OH/H-terminated GaN(101̄0) (one OH per surface Ga, one H per surface N), etch step *Ga + *OH + HBr(g) → *Ga-Br + H2O(g) (HBr turning OH into H2O), periodic slab with a lateral area of 0.99 nm²
functional: rev-vdW-DF2//r²SCAN+rVV10
remark: not checked against measurements
reaction energy (from the separated reactants to the separated products): -0.66 eV
reaction energy (from the separated reactants to the adsorbed products, before desorption): -1.30 eV
desorption energy of the gaseous product: 0.64 eV

hydroxylated monoclinic ZrO2(-111), with 2.3 terminal OH, 2.3 bridging OH and 2.3 H2O per nm², reaction O-H* + GaMe3 → O-GaMe2* + CH4 (first ligand exchange), 1.33 nm² slab cell
functional: r²SCAN+rVV10
remark: not checked against measurements
reaction energy (from the separated reactants to the separated products): -2.05 eV
reaction energy (from the separated reactants to the adsorbed products, before desorption): -2.34 eV
desorption energy of the gaseous product: 0.29 eV

elementary step Al(C₂H₅)₃Cl* + ScCl₂* → Al(C₂H₅)₂Cl* + Sc(C₂H₅)Cl₂* on Al/Sc-terminated Al₃Sc(111)
functional: r²SCAN+rVV10//rev-vdW-DF2
remark: this method puts whole depositions too far uphill
reaction energy (each species adsorbed separately): -0.87 eV

splitting of adsorbed C₂H₂ into adsorbed CHC and one hydrogen adatom on the silicon-terminated (210) face of TiSi (axis lengths b < c < a)
functional: RPBE//rev-vdW-DF2
remark: not checked against measurements
reaction energy (each species adsorbed separately): 0.71 eV

the reaction O2* → 2 O* on Ni/Si-terminated NiSi(111)
functional: rev-vdW-DF2
remark: not checked against measurements
reaction energy (each species adsorbed separately): -4.27 eV

PO* → O* + P* on Co(0001)
functional: r²SCAN+rVV10//rev-vdW-DF2
remark: not checked against measurements
reaction energy (each species adsorbed separately): -0.37 eV

reaction Ir(C2H4)2(Cp)* → Ir(cyclo[CCHCHCHCH])(C2H4)2* + H* on Ir(111)
functional: rev-vdW-DF2
remark: this method puts whole depositions too far uphill
reaction energy (each species adsorbed separately): -2.71 eV

amorphous silicon oxycarbide with 9% C and no H (modelled as Si42C10O64), reaction Si-O + HF → Si-F + H-O of one molecule with one Si-O bond, at one 1.63 Å bond picked as typical, with the attacked Si bonded to 4 O, and the leaving O to 2 Si at an angle of 134° to the bond
functional: PBE0-D3(BJ) on r²SCAN+rVV10 geometries
remark: the same calculation in r2SCAN+rVV10 missed its lab check on reaction energies; the glass is a bond-switching model; the attacked bond doesn't fully break
reaction energy (from the free gas and the empty glass, negative if favourable): 0.28 eV

reaction cyclo[C(CH2CH3)CH2CHCHCHCH]* → PhEt* + H* on Mo(110), PhEt: ethylbenzene
functional: optB88-vdW//rev-vdW-DF2
remark: not checked against measurements
reaction energy (each species adsorbed separately): -0.99 eV

the reaction CH2C* → CH2* + C* on Al-terminated γ-TiAl(110)
functional: rev-vdW-DF2
remark: not checked against measurements
reaction energy (each species adsorbed separately): -0.28 eV

amorphous SiO2 with 4.1 OH per nm², reaction MoOF4 → MoOF3* + F* at a full inhibitor layer of (dimethylamino)trimethylsilane (bound by SiMe3(NMe2) + H* → SiC3H9* + C2H7N; 2.8 per nm²), 1.45 nm² cell
functional: r²SCAN+rVV10
remark: not checked against measurements; a product has no bond to the surface, and might desorb; one patch of a glass that a learned potential made; the slab has a lower form
reaction energy (from the separated reactants to the adsorbed products): -0.66 eV

surface reaction CHCHCCH_ads → CHCCHC_ads + H_ads on single-crystal Ru(101̄5)
functional: RPBE//rev-vdW-DF2
remark: not checked against measurements
reaction energy (each species adsorbed separately): -0.20 eV